Compound; Space group; Method; Energy of formation [eV/atom]
CuLi₂P; Cmcm; DFT-HSE06; -0.59
TaV2; P63/mmc; DFT-PBE; -0.12